DFT results

triclinic BiSbS$_4$ (space group #1) | HSE06+D3 (remark: doubtful: the cells may differ in a second way, such as a distortion that only some of them made, so their differences needn't come from the stated change) | calculated band-gap energy 1.8 eV